Simulation summary

| compound | symmetry | system | functional | result |
|---|---|---|---|---|
| Pd5Zn2Si | Pbam | (100) surface, 5.4 Å film | DFT (PBEsol) | workfunction 4.48 eV |
| In2Ga2N3As | R3m | neutral N vacancy (next to 1 Ga), 32-atom cell | r2SCAN meta-GGA | near-Fermi-level density of states (DOS, window half-width ≈ 0.4 eV) 0.119 states/eV per atom |